{"formula": "bare Si(100), with buckled dimers (p(2×2)) versus amorphous Si3N4 with 4.3 NH2 and 4.3 NH per nm²", "case": "initial uptake of Si2H6 with no inhibitor, at 10 Pa precursor", "xc": "transition-state theory on HSE06-D3(BJ)//r2SCAN+rVV10 (no better than guessing on published processes)", "remark": "r2SCAN+rVV10 missed its lab check on sticking probabilities; first steps on ideal surfaces, not a film's selectivity; one patch of a glass that a learned potential made; the limits are for a further step that takes 1 s or no time; the slab has a lower form; this approach missed its lab check on selectivity; uptake on Si3N4 may be too low", "lower limit of the log10 uptake rate ratio (bare Si/Si3N4) at 500 °C": 5.8, "lower limit of the log10 uptake rate ratio (bare Si/Si3N4) at 600 °C": 4.4, "high end of the range of log10(rate of uptake on adsorbate-free Si / rate on Si3N4) at 500 °C": 7.2, "high end of the range of log10(rate of uptake on adsorbate-free Si / rate on Si3N4) at 600 °C": 6.3}